First-principles data

ωB97M-V/C-PCM//B3LYP-D4 predicts that the Si(OH)₃-NHSiH₃ + H₃PO₄ reaction in water (Si–N bond breaking, silicon nitride cluster model) (associative path, 1 extra explicit water, 1 M etchant) (remark: this method missed its lab check; ωB97M-V's Si-N barriers are far below those from measured etch rates) has an overall free-energy barrier ΔG‡ (25 °C, largest climb from the reactants or any earlier minimum) of 38.2 kJ mol⁻¹ and a log10 of the Eyring rate constant per bond (s⁻¹) at 25 °C and 1 M etchant of 6.1.